Calculated properties

## Zn3Mg2SSe4 in R3m
r2SCAN results
hole mass (harmonic mean over directions): 0.436 m_e

## Al2CaSe4 in I422
HSE06 results
remark: doubtful
hole mass (harmonic mean over directions): 0.935 m_e

## CaGaBSnO6 in R3
r2SCAN results
remark: doubtful
hole mass (harmonic mean over directions): 1.381 m_e

## SnCs2Br2Cl2I2 in Fmmm
LDA results
remark: doubtful
hole mass (harmonic mean over directions): 1.041 m_e

## ScAsTe in Pnma
MS1 results
remark: doubtful: the gap is so narrow that the bands may be inverted
hole mass (harmonic mean over directions): 0.341 m_e

## As2Te2S in C2/m
MGGAC results
hole mass (harmonic mean over directions): 0.151 m_e

## In4RbKCs2O4 in P1
LDA results
hole mass (harmonic mean over directions): 0.997 m_e
energy of mixing from CsRbIn2O2 and CsKIn2O2 in the Cm structure: 0.561 meV/atom

## TiInAg2CuSe4 in P-42m
M06-SX results
remark: doubtful
hole mass (harmonic mean over directions): 1.169 m_e

## NbSc2LiN4 in Fmm2
r2SCAN results
remark: doubtful
hole mass (harmonic mean over directions): 0.927 m_e

## AuBa2P in R3m
BEEF-vdW results
hole mass (harmonic mean over directions): 2.486 m_e

## Hg3MgS4 in P-43m
HSE12 results
hole mass (harmonic mean over directions): 0.353 m_e

## ZrHfPbBaO6 in F-43m
HSE06 results
remark: doubtful
hole mass (harmonic mean over directions): 1.512 m_e